DFT results

When HfCl4 adsorbed on a full inhibitor layer of pyridine (bound by pyridine → C5H4N* + H*; 2.0 per nm²), less one molecule per cell, on OH-terminated a-MoO3 (4.1 OH/nm²) as a model for molybdenum native oxide (1.46 nm² cell) is calculated with transition-state theory on rev-vdW-DF2//r2SCAN+rVV10 (remark: not checked against measurements; a better pose may have been missed; one patch of a glass that a learned potential made; with estimated vibrations), the Arrhenius activation energy for molecular desorption (250 °C) is 1.53 eV, the 150 °C rate constant for desorption as the intact molecule, as log10(k/s⁻¹) is 0.1, the 250 °C rate constant for desorption as the intact molecule, as log10(k/s⁻¹) is 3.6 and the 350 °C rate constant for desorption as the intact molecule, as log10(k/s⁻¹) is 5.9.
We ran transition-state theory on ωB97M-V//r2SCAN+rVV10 on H2 adsorbed on methylated amorphous SiO2 (a model of SiOCH), with 2.8 Si-CH3 and 1.4 OH per nm², carrying the product of O-H* + Ru(EtCp)(NC4H4) → O-Ru(EtCp)* + pyrrole (1.45 nm² cell) (remark: not checked against measurements; one patch of a glass that a learned potential made; the reference surface relaxed to a lower form; the slab may have a lower form) and found that its Arrhenius activation energy for molecular desorption (250 °C) is 0.49 eV, its 150 °C rate constant for desorption as the intact molecule, as log10(k/s⁻¹) is 9.4, its 250 °C rate constant for desorption as the intact molecule, as log10(k/s⁻¹) is 10.6, its 350 °C rate constant for desorption as the intact molecule, as log10(k/s⁻¹) is 11.3 and its 450 °C rate constant for desorption as the intact molecule, as log10(k/s⁻¹) is 11.8.
We ran transition-state theory on rev-vdW-DF2//r2SCAN+rVV10 on dicarbonyl(cyclopentadienyl)cobalt adsorbed on a full inhibitor layer of (dimethylamino)trimethylsilane (bound by SiMe3(NMe2) → SiC5H14N* + ½ H2; 2.0 per nm²), less one molecule per cell, on bare cobalt(0001) (1.47 nm² cell) (remark: not checked against measurements; with estimated vibrations) and found that its Arrhenius activation energy for molecular desorption (250 °C) is 2.74 eV, its 150 °C rate constant for desorption as the intact molecule, as log10(k/s⁻¹) is -14.0, its 250 °C rate constant for desorption as the intact molecule, as log10(k/s⁻¹) is -7.7 and its 350 °C rate constant for desorption as the intact molecule, as log10(k/s⁻¹) is -3.5.
When (cyclopentadienyl)tris(dimethylamido)hafnium adsorbed on a full inhibitor layer of benzenethiol (bound by PhSH → C6H5S* + ½ H2; 2.0 per nm²), less one molecule per cell, on bare tungsten(110) (1.48 nm² cell) is calculated with transition-state theory on optB88-vdW//r2SCAN+rVV10 (remark: not checked against measurements; with estimated vibrations), the Arrhenius activation energy for molecular desorption (250 °C) is 2.01 eV, the 150 °C rate constant for desorption as the intact molecule, as log10(k/s⁻¹) is 0.0, the 250 °C rate constant for desorption as the intact molecule, as log10(k/s⁻¹) is 4.6 and the 350 °C rate constant for desorption as the intact molecule, as log10(k/s⁻¹) is 7.7.